{"formula": "Ag5SF4(100) surface", "sg": "I4/m", "case": "7.8 Å film", "xc": "vdW-DF-cx", "E_vac − EF [eV]": 5.62}